Compound	Space group	Theory	net spin moment [μB per atom]
RhSnZr	F-43m	r2SCAN	0.00